First-principles data

formula	space group	system	functional	remark	result
Mo	Im-3m	(100) cleavage through a layer of substitutional Rh on Mo sites, Γ_Rh = 2.52 nm⁻² (1 per 4 primitive 2D cells), cell charge q = 0, cleaved between atomic planes spaced by 1.58 Å	r²SCAN	this method missed its lab check; r2SCAN probably overstates the clean faces' magnetism	relaxed ΔW_sep per Rh atom (bulk-to-surface E_seg, negative if embrittling) -1.90 eV; relative change in relaxed work of separation with respect to the pure crystal -11.2 %
C-type Sc2O3	-	Mo dopant on a Sc site, Wyckoff 8a site, 6-fold coordinated by O, mean neighbour distance 2.12 Å	r²SCAN with HSE06 band edges	less sure for a partly filled d or f shell; a charge may not be stable; the host's gap may be too narrow	(-2/-1) thermodynamic transition level above the valence band edge 5.67 eV; (-2/-1) thermodynamic transition level below the conduction band edge 0.03 eV
amorphous 4:1:1 indium-gallium-zinc oxide	-	In atom (bonded to 5 O and 1 H; to 6 O without the defect; 2.00 Å from the defect) at an O vacancy holding one H (charge +1; as H on metal; the missing O was bonded to 3 In; nearest metals In at 2.1 Å, In at 2.2 Å, In at 2.9 Å, In at 3.7 Å and In at 3.7 Å)	HSE06 on r²SCAN geometries	such values missed their lab check, which had only other elements; a learned potential made the glass; the sign means little, as η is near 1	indium-115 quadrupolar coupling C_Q -146 MHz
ordered Ga0.25Al0.75P	P-43m	Sb dopant on an Al site, alloy with an ordered atomic arrangement	DD-RSH-CAM	-	max. stable charge state q 2 e